{"formula": "TaNb3PN3", "sg": "#8", "xc": "HSE06", "volume [Å³/atom]": 12}